Computed values

C4H14Cl2N2O (space group C2/c) was studied in r2SCAN+rVV10, where its mean atoms-in-molecules (AIM) basin volume for C equals 7.9 Å³, its mean atoms-in-molecules (AIM) basin volume for H equals 4.4 Å³, its mean atoms-in-molecules (AIM) basin volume for O equals 20.1 Å³, its mean atoms-in-molecules (AIM) basin volume for N equals 9.8 Å³ and its mean atoms-in-molecules (AIM) basin volume for Cl equals 32.8 Å³.

HgCuSeBr (space group #51) was studied in r2SCAN+rVV10, where its ⟨q_Bader⟩(Cu) equals 0.48 e, its ⟨q_Bader⟩(Hg) equals 0.46 e, its ⟨q_Bader⟩(Se) equals -0.38 e and its ⟨q_Bader⟩(Br) equals -0.56 e.

Within r2SCAN+rVV10, N2H8SeBr6 (space group #225) is found to have a formation energy relative to the convex hull of 0.0 meV atom⁻¹, a cohesive energy per atom of 2.83 eV per atom and a mass per unit volume of 3.51 g/cm³. In experiments on it, the density is 3.326 g/cm³ (298 K).

Within r2SCAN meta-GGA, Ca2NiC2 (space group C2/c) is found to have a bulk modulus B of 65 GPa.